crystal; space group; case; functional; result; measured
monoclinic ScBi3As4; C2; -; r²SCAN+rVV10; cell volume per atom 25.4 Å^3/atom; -
triclinic LiAl(CO3)2·10H2O; P-1; -; r²SCAN+rVV10; heat of formation -1.31 eV per atom; -
SrMgAsF; P4/nmm; -; AFQMC on cohesion (against r²SCAN+rVV10); cohesive energy correction ΔE_coh from AFQMC -0.24 eV per atom; -
BaCu3Ga5; I4mm; -; DFT-r2SCAN; "density 7.10 g/cm³; E_hull (compound itself excluded from the hull) 103 meV per atom; crystal binding energy relative to isolated atoms 3.33 eV per atom; DOS at the Fermi level 0.28 per eV per atom"; -
orthorhombic rhodium sesquioxide (Rh2O3); Immm; -; DFT-r2SCAN; "density 7.39 g/cm³; E_hull (compound itself excluded from the hull) 212 meV per atom; crystal binding energy relative to isolated atoms 4.54 eV per atom"; Rh2O3 (corundum type, R-3c): density = 8.09 g/cm³
tetragonal TiV4NiGa2; P-4m2; -; DFT-r2SCAN; "density 6.83 g/cm³; E_hull (compound itself excluded from the hull) 84 meV per atom; crystal binding energy relative to isolated atoms 4.49 eV per atom; DOS at the Fermi level 0.89 per eV per atom"; -
orthorhombic MnRuO3(SO4); C222_1; -; r²SCAN+U+rVV10; net spin moment 0.00 μ_B/atom; -
tetragonal Mn2FeGe; P4/mmm; -; DFT-r2SCAN; cell volume per atom 13.1 Å^3/atom; -
tetragonal CsPt2Al; I-42d; (310) surface plane; DFT-r2SCAN; surface energy per unit area 0.05 J/m²; -
Sc2CrMoN5; P63/mmc; -; DFT-r2SCAN; cell volume per atom 10.8 Å^3/atom; -
triclinic PtWSe3; P-1; -; r²SCAN+rVV10; theoretical band-gap energy 0.00 eV; -
tetragonal NiGe4; I4/mmm; -; DFT-r2SCAN; net spin moment 0.00 μ_B/atom; -
RhTi4N3; R-3m; -; DFT-r2SCAN; "density 6.41 g/cm³; E_hull (compound itself excluded from the hull) 68 meV per atom; crystal binding energy relative to isolated atoms 6.42 eV per atom; DOS at the Fermi level 0.49 per eV per atom"; -
RuV2O6; P21/c; -; r²SCAN+U; "density 5.47 g/cm³; E_hull (compound itself excluded from the hull) 16 meV per atom"; -
orthorhombic InOsO4; P2_12_12; -; DFT-r2SCAN; "shear modulus 74 GPa; Young's modulus 199 GPa"; -
CoMnO2; Pna21; transition: either; HSE06 fit to orders; Curie-Weiss temperature from HSE06 energy mapping -730 K; -